DFT results

## Ba₄InO (barium indium oxide), (001)-oriented film, roughly 9 angstroms thick, using the ordered phase's crystallographic axes, outermost barium atoms replaced by calcium
PBEsol results
mean NN distance: 2.553 Å
thickness t measured between outermost atomic centres: 6.037 Å
substituent–host NN distance in the slab: 2.171 Å

## InAl₃AsSb₃ (010) surface (Cm, monoclinic), 10.8 Å thick layer
optPBE-vdW results
computed direct band gap: 0.995 eV

## ZrCoC (zirconium cobalt carbide) (P6̄2m, hexagonal), neutral carbon self-interstitial (Cᵢ), 27-atom supercell, referenced to the pure elements
BEEF-vdW results
remark: doubtful: it includes the strain energy of another functional's geometry
formation energy E_f: 0.5 eV

## intermetallic RhNiAl₂ (P4/mmm, tetragonal)
r2SCAN+rVV10 results
remark: doubtful: the average over energy may be far from the value at the Fermi level itself, and can even change the other way
DOS within ~0.4 eV of E_F: 0.467 states/eV per atom

## L12 Pt₃Ag, substitutional rhenium on the platinum site (Re_{Pt}), 1-in-24 replacement
r²SCAN results
DOS within ~0.4 eV of E_F: 0.788 states/eV per atom

## Ge₂C (P2₁, monoclinic)
PBEsol results
DOS within ~0.4 eV of E_F: 0.177 states/eV per atom

## TaB (Cmcm), (100) surface, 9.8 Å film
PET-OMat-S (machine-learned potential) results
surface energy σ: 3.8 J/m²

## PdSeI₂ (100) surface (P1̄, triclinic), 12.3 Å thick layer
PBEsol results
computed direct band gap: 0.233 eV

## Ta₂W₃S₈Se₂ (P1, triclinic), substitutional antimony on the tantalum site (Sb_{Ta}) (site 2 of 2), 1-in-4 replacement
LDA results
remark: doubtful: the average over energy may be far from the value at the Fermi level itself, and can even change the other way
DOS within ~0.4 eV of E_F: 0.265 states/eV per atom

## TaRu3Co2Al4 (Amm2), (010) surface, 4.2 Å film
PBEsol+DMFT results
computed E_gap: 0.0 eV

## intermetallic SrLa₅In₆ (001) surface (Immm, orthorhombic), 8.3 Å thick layer
N12 results
DOS within ~0.2 eV of E_F: 1.450 states/eV per atom

## Ga₅Al₃Te₃Se₅ (P3m1, trigonal), substitutional bismuth on the selenium site (Bi_{Se}) (site 5 of 5), 1-in-15 replacement
LDA results
remark: doubtful: it includes the strain energy of another functional's geometry
substitutional energy: 1.7 eV

## intermetallic LaPd₅Al₂ (100) surface (I4/mmm, tetragonal), 8.3 Å thick layer
PBEsol results
electron work function: 4.1 eV

## intermetallic MnPdNiAu (I4̄m2, tetragonal), substitutional silver on the nickel site (Ag_{Ni}), 1-in-8 replacement
PBEsol results
remark: doubtful
total magnetic moment per cell: 0.622 μ_B

## Hf₂Pt₃Se₅Te₅ (Cm, monoclinic), substitutional arsenic on the selenium site (As_{Se}) (site 1 of 5), 1-in-10 replacement
TM results
remark: doubtful: it includes the strain energy of another functional's geometry
substitutional energy: 0.1 eV

## CuInS2, (010) film, about 8 Å thick (on the ordered crystal's own axes), with Se for the outermost S
PBEsol results
mean NN distance: 2.316 Å
thickness t measured between outermost atomic centres: 6.624 Å
substituent–host NN distance in the slab: 2.323 Å

## intermetallic TiTaMoRh (110) surface (F4̄3m, cubic), 11.1 Å thick layer
PBEsol results
electron work function: 4.6 eV

## In2PAs (Cm), Si substituting for In (site 1 of 8), 1 in 16
BLYP results
remark: doubtful: it includes the strain energy of another functional's geometry
substitutional energy: 1.0 eV

## Zr₃Nb₂N₅ (zirconium niobium nitride) (C2/m, monoclinic)
r2SCAN+D3(BJ)-ATM+SOC results
remark: doubtful: it includes the strain energy of another functional's geometry
formation energy per atom: -1.7 eV atom⁻¹

## TiPtGe₂ (titanium platinum germanide) (Pmc2₁, orthorhombic), (010) surface, 12.9 Å thick layer
r2SCAN+rVV10 results
electron work function: 4.9 eV

## intermetallic Fe₂Ni₃Cu (110) surface (P4/mmm, tetragonal), 10.5 Å thick layer
HSE06 results
magnetization M: 1.5 μ_B/atom

## Ti₅Ge₂Si (Fmmm, orthorhombic), neutral silicon on the germanium site (Si_{Ge}), 32 atoms/cell
PBEsol results
DOS within ~0.4 eV of E_F: 1.040 states/eV per atom

## intermetallic Pt₅Pd (110) surface (P4/mmm, tetragonal), 5.9 Å thick layer
GAM results
electron work function: 5.3 eV

## intermetallic HfPt₇ (C2/m, monoclinic)
HSE03 results
DOS within ~0.4 eV of E_F: 0.639 states/eV per atom